Simulation summary

Compound, Symmetry, System, Functional, Remark, Substitution energy [eV]
Zr₂As₃Se, P4mm, "bromine incorporated on the selenium sublattice, 1 in 4", DFT (PBEsol), -, 0.8
NaSrIn₃P₄, P4̄3m, "cadmium incorporated on the sodium sublattice, 1 in 4", DFT (PBE), -, 0.6
In6As5Sb, Pm, "Ge substituting for As (site 4 of 5), 1 in 10", DFT (r2SCAN), -, 1.4
Hg2ZnTe3, C2, "Cd substituting for Hg, 1 in 8", r2SCAN+SOC, doubtful: it includes the strain energy of another functional's geometry, -0.4
Bi₂Sb₂SeTe₅, -, "tin incorporated on the antimony sublattice in a sheet, 1 in 4", r2SCAN+rVV10, doubtful: it includes the strain energy of another functional's geometry, 0.0
CrMn₂Te₃, P1̄, "lithium incorporated on the chromium sublattice, 1 in 4", DFT (PBEsol), -, -1.9
CoZn₃O₄, Pm, "magnesium incorporated on the zinc sublattice (site 3 of 3), 1 in 12", DFT (PBEsol), -, -2.4
bcc K, -, "strontium substitutional, 1 in 32", MACE-MPA-0 (machine-learned potential), -, 0.4
Zn₆SSe₅, P1, "arsenic incorporated on the selenium sublattice (site 2 of 5), 1 in 10", DFT (PBEsol), -, 2.0
SiGe₇, Cmm2, "aluminum incorporated on the germanium sublattice (site 4 of 4), under -1% of biaxial strain in the (110) plane, 1 in 28", DFT (PBEsol), -, 0.3
Y₂ScInN₄, R3̄m, "calcium incorporated on the scandium sublattice, 1 in 4", DFT (PBEsol), -, 3.0
chalcopyrite CdGeP₂, -, "gold incorporated on the cadmium sublattice, 1 in 8", PET-OMAD-S (machine-learned potential), -, 0.4